compound	symmetry	theory	average distance between Re and its 14 nearest neighbours [Å]
orthorhombic Mn2WReTa4	Pmm2, No. 25	r2SCAN	2.915